1. decomposition of surface-bound Ru(CH₂CHCHCH₂) to surface-bound Ru(CH₂CHCHCH) and H on Ru(0001) with 11.8 coadsorbed O atoms per nm², 1.02 nm² cell: harmonic transition-state theory on RPBE//rev-vdW-DF2 (remark: the barrier may be too high, as the path starts above the reactants' lowest state) log10(k_f/s⁻¹) at 200 °C -1.5, log10(k_f/s⁻¹) at 300 °C 0.9, log10(k_f/s⁻¹) at 400 °C 2.7, log10 of the reverse rate coefficient in s⁻¹ per surface site at 300 °C, for unit coverages of the reacting species 7.2
2. reaction Mo(N(CH3)2)2* + H* → Mo(N(CH3)2)* + HN(CH3)2* on Mo(110): harmonic transition-state theory on rev-vdW-DF2 (remark: this method missed its lab check on barriers; the saddle is only one stage's, and another may be higher; DFT didn't follow the whole path) log10 of the forward rate coefficient in s⁻¹ per surface site at 200 °C, for unit coverages of the reactants -6.4, log10 of the forward rate coefficient in s⁻¹ per surface site at 300 °C, for unit coverages of the reactants -2.9, log10 of the forward rate coefficient in s⁻¹ per surface site at 400 °C, for unit coverages of the reactants -0.5, log10 of the reverse rate coefficient in s⁻¹ per surface site at 300 °C, for unit coverages of the reacting species 9.2
3. reaction Ni(dmap)* → Ni(CH3N(CH2)CH2CH(CH3)O)* + H* on Ni-terminated δ-Ni2Si(100) (axes b < a < c), dmap: 1-dimethylamino-2-propoxide: harmonic transition-state theory on RPBE//rev-vdW-DF2 (remark: the barrier may be too low, as DFT didn't follow the whole path) log10(k_f/s⁻¹) at 200 °C -0.3, log10(k_f/s⁻¹) at 300 °C 2.1, log10(k_f/s⁻¹) at 400 °C 3.8, log10 of the reverse rate coefficient in s⁻¹ per surface site at 300 °C, for unit coverages of the reacting species 7.6
4. the reaction Al(C2H5)2(EtCp)* → Al(C2H5)2* + (EtCp)* on Al/Co-terminated CoAl(110): harmonic transition-state theory on optB88-vdW//rev-vdW-DF2 (remark: the same calculation in rev-vdW-DF2 missed its lab check on barriers) log10(k_f/s⁻¹) at 200 °C 8.9, log10(k_f/s⁻¹) at 300 °C 9.9, log10(k_f/s⁻¹) at 400 °C 10.6, log10 of the reverse rate coefficient in s⁻¹ per surface site at 300 °C, for unit coverages of the reacting species 8.6, log10 of the reaction probability per incident gas molecule at 300 °C 0.0
5. SiBr₂CH₃(ads) → CH₃(ads) + SiBr₂(ads) on C54-phase TiSi₂(111) with Si termination: harmonic transition-state theory on r2SCAN+rVV10//rev-vdW-DF2 (remark: the same calculation in rev-vdW-DF2 missed its lab check on barriers) log10(k_f/s⁻¹) at 200 °C 3.0, log10(k_f/s⁻¹) at 300 °C 4.7, log10(k_f/s⁻¹) at 400 °C 5.8, log10 of the reverse rate coefficient in s⁻¹ per surface site at 300 °C, for unit coverages of the reacting species 7.2
6. the reaction Rh(acac)(cod)* → Rh(acac)* + cod* on Rh(211), acac: acetylacetonate, cod: 1,5-cyclooctadiene: harmonic transition-state theory on rev-vdW-DF2 (remark: this method missed its lab check on barriers; only an estimate, as no saddle converged) log10(k_f/s⁻¹) at 200 °C 1.4, log10(k_f/s⁻¹) at 300 °C 3.7, log10(k_f/s⁻¹) at 400 °C 5.4, log10 of the reverse rate coefficient in s⁻¹ per surface site at 300 °C, for unit coverages of the reacting species -7.6, log10 of the reaction probability per incident gas molecule at 300 °C 0.0
7. isomerization of the cyclic adsorbate cyclo[C(CH₃)(NCH₃)N(CH₃)SiH]* to ring-opened SiHC(CH₃)(NCH₃)₂* on Ir(111): harmonic transition-state theory on r2SCAN+rVV10//rev-vdW-DF2 (remark: the same calculation in rev-vdW-DF2 missed its lab check on barriers; a bond is so stretched that an adsorbate may be little more than its pieces; only an estimate, as no saddle converged; a reactant or product has no intact minimum; further bonds break past the saddle) log10(k_f/s⁻¹) at 200 °C -0.2, log10(k_f/s⁻¹) at 300 °C 1.8, log10(k_f/s⁻¹) at 400 °C 3.2
8. the reaction Ti(CH3)Cl2* → TiCl2* + CH3* on Al-terminated Al3Ti(110): harmonic transition-state theory on optB88-vdW//rev-vdW-DF2 (remark: the same calculation in rev-vdW-DF2 missed its lab check on barriers) log10(k_f/s⁻¹) at 200 °C 8.2, log10(k_f/s⁻¹) at 300 °C 9.1, log10(k_f/s⁻¹) at 400 °C 9.8, log10 of the reverse rate coefficient in s⁻¹ per surface site at 300 °C, for unit coverages of the reacting species 9.5